* low-density amorphous structure of InGaZnO₄ at 5.24 grams per cubic centimetre, In atom (bonded to 5 O; 3.67 Å from the defect) at interstitial H (charge -1; as a hydroxyl; nearest metals Ga at 2.4 Å, Zn at 2.5 Å, Ga at 3.1 Å, Ga at 3.6 Å and Zn at 3.6 Å): HSE06 on r²SCAN geometries (remark: such values missed their lab check, which had only other elements; a learned potential made the glass; it may ionize in a larger cell; metals trap two of the electrons, and in HSE06 such forms are almost never as stable as charge +1; includes a lasting rearrangement of the glass) ¹¹⁵In NQCC (C_Q) -149 MHz